- AgCuI2 (P-4m2): PBEsol (remark: doubtful: the cell and its end members may not have kept one structure) energy of mixing from CuI and AgI in the F-43m structure 8.936 meV/atom